1. Br4ClInK2 (I4mm): hybrid DFT (HSE06) mean atomic volume 37 Å³/atom
2. CaGaIrTi (F-43m): RPA@r²SCAN ΔHf -0.4 eV/atom
3. Cs2F6RbRu (I4/m): DFT (r2SCAN) DOS near EF (about ±0.2 eV) 0.825 states/eV per atom, spin polarization near the Fermi level -100 %, largest on-site spin moment 0.832 μB
4. BIr3Sm (Pm-3m): SevenNet-l3i5 (machine-learned potential) polycrystalline longitudinal sound velocity 4.196 km/s, aggregate shear-wave velocity VS 1.904 km/s, Debye characteristic temperature from elastic data 255.6 K